DFT (r2SCAN) predicts that CaLa2Si2 (P4/mbm) has an avg. Bader vol. (Ca) of 15.9 Å3, an avg. Bader vol. (La) of 27.3 Å3 and an avg. Bader vol. (Si) of 32.0 Å3.